Gd2Y2O4TeCl2 (space group I4/mmm) by DFT-r2SCAN → net spin moment 0.00 μ_B/atom
tetragonal Ir5Si3 (space group P4/nmm) by DFT-r2SCAN → net spin moment 0.00 μ_B/atom
ilmenite-type lithium metatantalate by r2SCAN+U → net spin moment 0.00 μ_B/atom
rhombohedral Ti2B2C (space group R-3m) by DFT-r2SCAN → net spin moment 0.00 μ_B/atom
tetragonal SiAs4S8 (space group I-4) by r2SCAN+rVV10 → net spin moment 0.00 μ_B/atom
Ca2Zr7O16 (space group P-1) by DFT-r2SCAN → net spin moment 0.00 μ_B/atom
trigonal BaZr2CoNiBiSb2 (space group P3m1) by DFT-r2SCAN → net spin moment 0.00 μ_B/atom
rhombohedral Cs2Hg3NiO6 (space group R-3) by r2SCAN+U → net spin moment 0.00 μ_B/atom
Zr3Ru2CuIn3 (space group P-62m) by DFT-r2SCAN → net spin moment 0.00 μ_B/atom
Ni2PdSb (space group I4/mmm) by DFT-r2SCAN → net spin moment 0.00 μ_B/atom
trigonal Tl2TeO6 (space group P321) by DFT-r2SCAN → net spin moment 0.00 μ_B/atom
tetragonal LaSnSe (space group P4/nmm) by rev-vdW-DF2 → net spin moment 0.00 μ_B/atom
tetragonal Ag2HgGeTe4 (space group I-4) by r2SCAN+rVV10 → net spin moment 0.00 μ_B/atom
tetragonal CuZnAuI4 (space group I-4) by r2SCAN+rVV10 → net spin moment 0.00 μ_B/atom
tetragonal YOsSi3 (space group I4mm) by DFT-PBEsol → net spin moment 0.00 μ_B/atom
orthorhombic Fe2Se3S (space group Pmn21) by r2SCAN+rVV10 → net spin moment 0.00 μ_B/atom
orthorhombic disodium trisulfide (Na2S3) (space group Cmc21) by r2SCAN+rVV10 → net spin moment 0.00 μ_B/atom
tetragonal silver tetrathioarsenate (Ag3AsS4) (space group I-42m) by DFT-HSE06 → net spin moment 0.00 μ_B/atom
ScZrTc4 (space group P-3m1) by DFT-r2SCAN → net spin moment 0.00 μ_B/atom
cubic aluminium antimonide (AlSb) (space group Pm-3n) by DFT-r2SCAN → net spin moment 0.00 μ_B/atom
MgAl3ZrN5 (space group R3m) by DFT-r2SCAN → net spin moment 0.00 μ_B/atom
hexagonal Hf2Ta2C2AsP (space group P-6m2) by DFT-r2SCAN → net spin moment 0.00 μ_B/atom
marcasite-type ruthenium ditelluride by DFT-r2SCAN → net spin moment 0.00 μ_B/atom
rhombohedral Sr6YFe(BO3)6 (space group R-3) by r2SCAN+U (remark: the magnetic order is undecided) → net spin moment 0.16 μ_B/atom